Formula	Symmetry	Case	Theory	Result
orthorhombic LaY₃Te₄	Cmmm	Nᵢ⁰ defect, 48-atom simulation cell	v2-sregTM	D(E) averaged from about 0.4 eV below to about 0.4 eV above EF 0.589 states/eV per atom
monoclinic MgY₂Zn₄	C2/m	-	r²SCAN+D3(BJ)-ATM	D(E) averaged from about 0.4 eV below to about 0.4 eV above EF 0.516 states/eV per atom
monoclinic Mn₂Co₃Pt₄Ni₃	P2/m	Ir(Pt) defect (site 3 of 3), 1 out of 16	r2SCAN meta-GGA	D(E) averaged from about 0.4 eV below to about 0.4 eV above EF 0.864 states/eV per atom; spin polarization ratio near the Fermi energy -46.53 %; net μ_spin per cell 67.29 μ_B; largest single-site spin moment (m_max) 3.696 μ_B
monoclinic In₅N₂As₃	Cm	S(N) defect, 1 out of 6	MS-PBEl	D(E) averaged from about 0.4 eV below to about 0.4 eV above EF 0.121 states/eV per atom
hexagonal MnFe₆Ga	P-6m2	V(Fe)⁰ defect (site 1 of 2), 24-atom simulation cell	r2SCAN meta-GGA	D(E) averaged from about 0.4 eV below to about 0.4 eV above EF 0.726 states/eV per atom; spin polarization ratio near the Fermi energy -51.78 %; net μ_spin per cell 53.7 μ_B; largest single-site spin moment (m_max) 3.505 μ_B
FeIr3	P4/mmm	Be substituting for Fe, 1 in 8	r2SCAN meta-GGA	D(E) averaged from about 0.4 eV below to about 0.4 eV above EF 0.907 states/eV per atom; spin polarization ratio near the Fermi energy -0.29 %; net μ_spin per cell 3.811 μ_B; largest single-site spin moment (m_max) 3.232 μ_B
orthorhombic Ir₃WO₈	Immm	-	DFT (PBEsol)	D(E) averaged from about 0.4 eV below to about 0.4 eV above EF 0.444 states/eV per atom
tetragonal Nb₄N₅	I4/m	O(N) defect (5-fold site), 1 out of 20	r2SCAN meta-GGA	D(E) averaged from about 0.4 eV below to about 0.4 eV above EF 0.240 states/eV per atom